Calculated properties

- Na3OsO4(OH)2 (space group P21/m): r2SCAN shifted to the HSE06 gap refractive index in the long-wavelength limit 1.95, ε<sub>∞</sub> 3.82, index of refraction n for 589 nm light 2.15, zero-frequency electronic birefringence Δn(0) 0.172, birefringence (λ = 589 nm) 0.205, threshold energy for direct absorption of 1 per micrometer 2.23 eV
- Cu<sub>5</sub>SnGe (space group P4/mmm): r2SCAN meta-GGA minimum copper–germanium bond distance d<sub>min</sub> 2.42 Å, smallest copper–copper separation d<sub>min</sub> 2.67 Å, minimum copper–tin bond distance d<sub>min</sub> 2.67 Å
- MgZrTi2N (space group P4/mmm): r2SCAN meta-GGA Re ε<sub>r</sub> at 633 nm wavelength 2.5, imaginary relative permittivity (2nk) at 633 nm 18
- K3AcNp2Te6 (space group C2/m): r2SCAN+rVV10 electron effective mass m* 0.53 m0